When Al$_{3}$CuY (Pnma) is calculated with r2SCAN, the cell volume per atom is 17.8 Å^3/atom.
When Br$_{2}$Ca$_{2}$HgO$_{2}$ (C2/m) is calculated with r2SCAN, the cell volume per atom is 21.2 Å^3/atom.
We ran r2SCAN on Al$_{5}$Ca$_{2}$Pd$_{3}$ (Ibam) and found that its cell volume per atom is 18.9 Å^3/atom.
When PSe (C2/m) is calculated with r²SCAN+rVV10, the cell volume per atom is 27.4 Å^3/atom.
When IrNiSn$_{2}$Sr (I-4m2) is calculated with r2SCAN, the cell volume per atom is 22.2 Å^3/atom.
We ran r2SCAN on Cu$_{3}$La$_{3}$Pd$_{2}$ (Cmcm) and found that its cell volume per atom is 22.6 Å^3/atom.
We ran r²SCAN+U+rVV10 on Au$_{2}$F$_{8}$Mn (P-1) and found that its cell volume per atom is 14.0 Å^3/atom.
When HfFeGe2 (P4/nmm) is calculated with r2SCAN, the cell volume per atom is 16.3 Å^3/atom.
When EuPd$_{3}$ (Pm-3m) is calculated with r2SCAN, the cell volume per atom is 17.9 Å^3/atom.
We ran r²SCAN+rVV10 on I$_{5}$LiSnTl$_{2}$ (Cmc2$_{1}$) and found that its cell volume per atom is 37.1 Å^3/atom.
We ran r2SCAN on Cu$_{2}$PdY$_{2}$ (C2/m) and found that its cell volume per atom is 20.0 Å^3/atom.
We ran r2SCAN on BeLiRbH4 (P2_1/m) and found that its cell volume per atom is 12.4 Å^3/atom.